Sr2Ir4GeSb3 (space group P-4m2) was studied in r2SCAN, where its absorption of a small sphere in water (400 to 700 nm) equals 25 μm²/μm³ and its absorption of a small sphere in water (700 to 1350 nm) equals 6.1 μm²/μm³.